DFT results

[r2SCAN+SOC] HfTi5V2N4 (Pm), neutral N interstitial, 36-atom cell, from the pure elements: formation energy = -2.75 eV
[DFT-LDA] Rh2Pd3, (0001) film, about 11 Å thick ({111} on the underlying cubic axes), with Co for the outermost Rh: work function = 5.16 eV
[DFT (PBEsol)] φ-AgIn2, (100) slab, 10.2 Å thick layer: surface energy = 0.76 J/m²
[DFT (r2SCAN)] ordered LaTe0.5Se0.25S0.25 (P2/m), V_La (q = 0) defect (next to 1 S, 2 Se and 3 Te), 32-atom supercell, referenced to the pure elements: formation energy = 2.06 eV
[DFT (r2SCAN)] Mg2Co3Ga, (10-10)-oriented film, ~8 Å thick, indexed on the ordered crystal's axes, outermost Co replaced by Fe: magnetic moment = 0.85 μB per atom
[DFT (r2SCAN)] Cr2Cu2SbS6 (C2/m): volume = 21.4 Å³ per atom
[DFT (PBEsol)] Ca3HfTi2Ir3Ga3 (Imm2): volume = 16.6 Å³ per atom
[DFT (r2SCAN)] tetragonal strontium titanium trioxide, Ge_Ti defect, substituted fraction x = 1/8: lattice constant a = 5.503 Å, lattice constant c = 7.795 Å, mean distance from the doped site to its 6 nearest neighbours = 1.910 Å, change in volume per atom = -0.949 %